Simulation summary

Crystal & Symmetry & System & Functional & Remark & Result & experiment \\
\hline
Pb3Hf2TiO9 & P3m1 & - & mBJ & - & calculated band gap 3.39 eV & - \\
BiSb$_{3}$Se$_{3}$Te$_{3}$ & Cm & two-dimensional structure, 1 layer thick & PET-OMAD-S+D3(BJ) (machine-learned potential) & - & cleavage energy 0.71 J/m2 & - \\
PbSiGe$_{2}$(11-20) & R3m & film thickness 8.3 Å & PBE & - & surface energy 0.61 J/m2 & - \\
niobium & - & neutral lattice vacancy, 32-atom cell, μ$_{i}$ = μ$_{i}$(pure element) & PBEsol & doubtful & formation energy 2.71 eV & Nb (bcc, Im-3m): vacancy formation energy = 2.6 eV (positron annihilation) \\
Al$_{4}$As$_{3}$P & P-43m & neutral interstitial hydrogen atom, 32-atom cell, μ$_{i}$ = μ$_{i}$(pure element) & PBE & doubtful: it includes the strain energy of another functional's geometry & formation energy 2.11 eV & - \\
WRbN$_{2}$F & P4/mmm & neutral rubidium-site vacancy, supercell size: 30 atoms & LAK & doubtful: the average over energy may be far from the value at the Fermi level itself, and can even change the other way & density of states within about 0.4 eV of the Fermi level 0.324 states/eV per atom & - \\
Si7C & P-43m & - & GFN1-xTB (tight binding) & - & density of states within about 0.4 eV of the Fermi level 0.212 states/eV per atom; shear modulus (Hill average) 51.78 GPa; Young's modulus (Hill average) 133.6 GPa; energy of mixing from Si and C in the Fd-3m structure 172.5 meV/atom; Poisson's ratio (Hill average) 0.290; Vickers hardness (empirical estimate) 7.818 GPa & - \\
GeSi2 & C2/m & - & HSE06@PBE & - & calculated band gap 1.12 eV & - \\
PdRuSi$_{4}$(11-20) & R-3m & film thickness 4.0 Å & PBE & - & surface energy 1.04 J/m2 & - \\
GaK$_{3}$P$_{2}$(110) & C2/c & film thickness 14.6 Å & optB88-vdW & - & electron affinity 2.56 eV & - \\
Zn$_{3}$Ni$_{3}$Ge$_{2}$ & Pmm2 & silicon dopant on a germanium site (site 1 of 2), 12.5% Si doping & vdW-DF2 & - & density of states within about 0.4 eV of the Fermi level 0.412 states/eV per atom & - \\
AlGaN$_{2}$(110) & P4/mmm & film thickness 14.5 Å & PBEsol & - & mean distance to the nearest neighbour 2.054 Å; distance between the film's outermost nuclei 12.58 Å; shortest distance between two atoms 1.991 Å & - \\
PtSSe & P2$_{1}$/m & neutral platinum-site vacancy, supercell size: 24 atoms & r2SCAN+rVV10 & doubtful: the average over energy may be far from the value at the Fermi level itself, and can even change the other way & density of states within about 0.4 eV of the Fermi level 0.285 states/eV per atom & - \\
cotunnite-type lead(II) fluoride(001) & - & film thickness 11.5 Å & HSE06@PBE & - & ionization potential 7.35 eV & - \\
BN & P-6m2 & sheet, 1 layer & SCAN & doubtful: it includes the strain energy of another functional's geometry & formation energy -1.43 eV/atom & - \\
trigonal Se & P3221 & Sb substituting for Se, under +1.6% of biaxial strain in the (0001) plane, 5.56% Sb & PBEsol & - & lattice constant c 5.078 Å; mean distance from the doped site to its 2 nearest neighbours 2.657 Å; change in volume per atom 0.124 % & - \\